## Sr2MgH6 (P-3m1)
DFT (PBEsol) results
median photon energy hν for optical transitions: 5.671 eV

## beta-cristobalite-type GeO2 (I-42d)
DFT (PBEsol) results
median photon energy hν for optical transitions: 9.800 eV

## ScAgO2 (C2/m)
HISS results
median photon energy hν for optical transitions: 8.094 eV

## IrAsTe (P213)
DFT (PBEsol) results
median photon energy hν for optical transitions: 3.358 eV

## orthorhombic ZrCaO3
rSCAN results
median photon energy hν for optical transitions: 8.718 eV

## Ca4Cd2AsPSb2 (Cm)
hybrid DFT (HSE06) results
median photon energy hν for optical transitions: 3.803 eV

## Ti2HfSiO8 (Cmmm)
DFT (PBEsol) results
median photon energy hν for optical transitions: 6.349 eV

## In2BaO4 (P2_1/m)
hybrid DFT (HSE06) results
median photon energy hν for optical transitions: 10.20 eV

## TiHfCd2O6 (R3)
DSH results
median photon energy hν for optical transitions: 9.582 eV

## pyrochlore Sn2Lu2O7
HSE03 results
median photon energy hν for optical transitions: 10.47 eV

## B2CSe (I-42d)
DFT (r2SCAN) results
median photon energy hν for optical transitions: 6.952 eV

## BeO (P42/mnm), Si substituting for Be, 1 in 16
DFT (PBEsol) results
median photon energy hν for optical transitions: 12.09 eV

## CrIn2O6 (I-42m)
DFT (r2SCAN) results
median photon energy hν for optical transitions: 5.391 eV

## ramsdellite TiO2 (Pnma)
hybrid DFT (HSE06) results
median photon energy hν for optical transitions: 8.090 eV

## AlScGa4Y2N8 (Amm2)
SCAN0 results
median photon energy hν for optical transitions: 8.411 eV

## Cr2In3ScO12 (Amm2)
GW (G0W0 from r²SCAN) results
median photon energy hν for optical transitions: 7.635 eV

## Ba2RaAl3Si3H3 (R3)
HSE06+BSE results
median photon energy hν for optical transitions: 2.959 eV

## Au4CsRbP2 (F222)
DFT (r2SCAN) results
median photon energy hν for optical transitions: 3.092 eV

## SnCu4Be2GeS8 (C2)
hybrid DFT (HSE06) results
median photon energy hν for optical transitions: 6.375 eV

## SnGeSe2Te2 (P1)
hybrid DFT (HSE06) results
median photon energy hν for optical transitions: 4.075 eV

## GaAl3TeSeS2 (Cm)
rev-vdW-DF2 results
median photon energy hν for optical transitions: 4.818 eV
ΔE_mix vs. Cm Ga4TeSeS2 and Cm Al4TeSeS2: -29.56 meV atom⁻¹

## LiRb2Sb (Cmcm)
DFT (r2SCAN) results
median photon energy hν for optical transitions: 3.132 eV

## Al5Ga2InN8 (C222), neutral aluminum-on-gallium antisite defect, calculated in a cell of 32 atoms
DFT (PBEsol) results
median photon energy hν for optical transitions: 7.544 eV

## Bi2CaLi4 (C2/m)
EV93 results
median photon energy hν for optical transitions: 2.916 eV

## Cs2CdTiO4 (I-4)
r²SCAN50+SOC results
median photon energy hν for optical transitions: 13.22 eV

## Cr2InSc3O12 (Amm2)
hybrid DFT (HSE06) results
median photon energy hν for optical transitions: 7.241 eV

## TiZrCu6Li2Te8 (F-43m)
MS-B86bl results
median photon energy hν for optical transitions: 3.683 eV

## Zn4S3Se (Cm)
DFT (PBEsol) results
median photon energy hν for optical transitions: 5.881 eV

## Sn3SiS4Te4 (P1)
rev-vdW-DF2 results
median photon energy hν for optical transitions: 3.098 eV
ΔE_mix vs. P21/c SiSTe and P21/c SnSTe: -0.689 meV atom⁻¹
directionally averaged hole effective mass (harmonic mean): 1.104 m_e

## Zr2TiHfS8 (C2)
TASK results
median photon energy hν for optical transitions: 4.736 eV

## ZnSe (P4_2/mnm)
hybrid DFT (HSE06) results
median photon energy hν for optical transitions: 6.622 eV

## AgLi2PSe4 (I-42m)
hybrid DFT (HSE06) results
median photon energy hν for optical transitions: 6.552 eV
ΔE_mix vs. I-42m Li3PSe4 and I-42m Ag3PSe4: -10.26 meV atom⁻¹